Computed values

Within DFT-r2SCAN, Pt on Si's site at the 30° Shockley partial in Si (Fd-3m) (Burgers vector 1/6⟨112⟩, line along ⟨110⟩, glide plane (111), core structure: glide set, with its core atoms paired along the line, one defect per 15.4 Å of line) (remark: this method missed its lab check) is found to have a binding energy to the dislocation (positive = attractive) at a Fermi level 0.14 eV above the VBM of 0.95 eV and a binding energy to the dislocation (positive = attractive) at a Fermi level 0.73 eV above the VBM of 1.22 eV.
Interstitial Mg at the threading edge (a-type) dislocation in GaN (P63mc) (Burgers vector 1/3⟨11-20⟩, line along [0001], glide plane (1-100), core structure: 5/7 ring, one defect per 10.4 Å of line) was studied in HSE06 on r²SCAN geometries (remark: the same calculation in r2SCAN missed its lab check in Si; the core shifts or is rebuilt, so it depends on the defects' spacing), where its Eb to the dislocation, attraction positive, EF − E_VBM = 51% of Eg, q = 0 at the core and +2 in the bulk equals 4.07 eV and its binding energy to the dislocation in charge state +2 (positive = attractive) equals 3.46 eV.
W on Ir's site at the 1/2⟨110⟩ edge dislocation in Ir (Fm-3m) (Burgers vector 1/2⟨110⟩, line along ⟨112⟩, glide plane (111), one defect per 9.4 Å of line) was studied in DFT-PBEsol (remark: the same calculation in r2SCAN missed its lab check in other metals), where its binding energy to the dislocation (positive = attractive) equals 0.41 eV.
Within DFT-PBEsol, Co solute substituting for W at the screw dislocation with Burgers vector 1/2⟨111⟩ in tungsten (Im-3m, #229) (Burgers vector b = 1/2⟨111⟩, ξ = ⟨111⟩, linear defect density of 1 per 8.2 Å) (remark: the same calculation in r2SCAN missed its lab check) is found to have a binding energy to the dislocation (positive = attractive) of 0.89 eV.